At the transition-state theory on optB88-vdW//r2SCAN+rVV10 level, MoCl5 adsorbed on a full inhibitor layer of dichlorodimethylsilane (bound by SiMe2Cl2 + H* → SiC2H6Cl* + HCl; 2.8 per nm²) on amorphous SiO2 with 4.1×10¹⁴ OH/cm² (simulation cell cross-section 1.45 nm²) (remark: not checked against measurements; one patch of a glass that a learned potential made; the slab has a lower form; with estimated vibrations) shows a decadic logarithm of the molecular desorption rate constant in s⁻¹ at 250 °C of 11.3, a decadic logarithm of the molecular desorption rate constant in s⁻¹ at 400 °C of 12.5 and a decadic logarithm of the molecular desorption rate constant in s⁻¹ at 550 °C of 13.2.